Computed values

With r2SCAN+rVV10, we obtain for C₃₆H₃₀Br₂MnO₂P₂ (P1, no. 1) a local magnetic moment on Mn of 3.99 μB.
As measured, CdTiO3 (phase not stated) has a bulk modulus of 214 GPa. Calculations on cadmium titanium oxide (Pna2₁, no. 33) with DFT-r2SCAN yield a bulk modulus B of 165 GPa.